r2SCANh run on trigonal InAl2As2P (P3m1), neutral indium antisite on the phosphorus site (InP), 54-site supercell finished: largest local magnetic moment (spin contribution) = 0.327 μB
PBE run on monoclinic ordered Zr0.25Ti0.75O2 (Cm), neutral oxygen vacancy defect (VO) (site 2 of 8), 36-site supercell (remark: doubtful) finished: net spin magnetic moment per cell = 0.237 μB, largest local magnetic moment (spin contribution) = 0.130 μB